Computed values

Task: estimate the DFT-PBE result for an Au(001) slab (slab thickness = 4.2 Å).
Answer: work function 5.40 eV
When the (001) surface of Au (Fm-3m) is measured, the work function is 5.47 eV (fcc, single crystal, (001) face).

Q: What does DFT-PBE give for a (100) film of LaNi$_2$Si$_2$ (~8 Å thick, indexed on the ordered crystal's axes, outermost La replaced by Ca)?
A: The work function is 3.77 eV.

Task: estimate the DFT-PBE result for a ZrSiS(100) slab (P4/nmm, no. 129) (slab thickness = 5.3 Å).
Answer: work function 4.34 eV

Q: What does PBE+D3(BJ) give for a sheet of HfSeTe (Cm) (1 layer)?
A: The work function is 4.78 eV.

Q: What does DFT-r2SCAN give for a (100) film of NbAsP (~8 Å thick, indexed on the ordered crystal's axes, outermost As replaced by Sb)?
A: The work function is 3.85 eV.

Q: What does DFT-PBEsol give for a D03 Fe$_3$Si(110) slab (slab thickness = 7.8 Å)?
A: The work function is 4.91 eV.

Task: estimate the PBEsol+D3(BJ) result for sulfur-site arsenic (As$_{\mathrm{S}}$) in a sheet of GaSBr (x_As = 25%) (remark: doubtful).
Answer: work function 5.83 eV

Q: What does DFT-r2SCAN give for tellurium-site arsenic (As$_{\mathrm{Te}}$) (next to 1 Bi and 2 Sb) in a sheet of Bi$_2$Sb$_2$SeTe$_5$ (x_As = 10%)?
A: The work function is 5.35 eV.

Task: estimate the DFT-PBE result for an IrCoNiSi$_6$(100) slab (I4mm, no. 107) (slab thickness = 3.9 Å).
Answer: work function 4.58 eV

Q: What does DFT-PBEsol give for Br substituting for S in a sheet of InGaSSe (1 in 9)?
A: The work function is 4.28 eV.

Task: estimate the AM05 result for a (10-10) film of Fe$_2$Ni (approximately 10 Å thick, {211} in cubic notation, with ruthenium replacing the outermost iron).
Answer: work function 4.62 eV

Q: What does DFT-r2SCAN give for a RuNiSi$_2$(010) slab (Pmn2$_1$, no. 31) (slab thickness = 10.9 Å)?
A: The work function is 4.60 eV.

Q: What does DFT-PBEsol give for an YNiC$_2$(010) slab (Amm2, no. 38) (slab thickness = 9.0 Å)?
A: The work function is 4.35 eV.

Task: estimate the DFT-PBEsol result for a CoNiCu(010) slab (Imm2, no. 44) (slab thickness = 9.0 Å).
Answer: work function 4.88 eV

Task: estimate the DFT (LDA) result for an YScIn$_2$N$_4$(11$\bar{2}$0) slab (R$\bar{3}$m, no. 166) (slab thickness = 5.0 Å).
Answer: work function 4.13 eV

Q: What does DFT-PBEsol give for a (10-11) film of AlB2 (about 12 Å thick, with Mn for the outermost Al)?
A: The work function is 4.82 eV.